{"compound": "Σ3(111) molybdenum grain boundary with oxygen segregated to interstitial site 2", "method": "r2SCAN (VASP, on a learned potential's structure, cutoff ev: 450, mesh ang: 32, semicore: True)", "segregation energy per defect [eV]": -2.48, "boundary energy [J/m²]": -0.22}
{"compound": "interfacial O-Si⁴⁺-O hop of As in Si(111)/SiO2 (model E, site 34, θ(Si-O-Si) = 155° and 145°, ε = +3.7%, q = +1)", "method": "hybrid DFT (HSE06)", "formation energy relative to the atom in crystalline Si and a host with the same charge [eV]": 2.49}
{"compound": "+10%-strained palladium (111) surface with adsorbed O atoms", "method": "HSE06 (our DFT code, free layers: 4, layers: 6)", "O adsorption energy at 1/4 ML [eV]": -1.46, "change in work function at 1/4 ML [eV]": 0.46}
{"compound": "Σ27(115) copper grain boundary with oxygen replacing the host atom at the spacious site in a cell enlarged by a factor of 3", "method": "r2SCAN (our DFT code, on a learned potential's structure, cutoff ev: 600, mesh ang: 50)", "segregation energy per defect [eV]": -0.0800}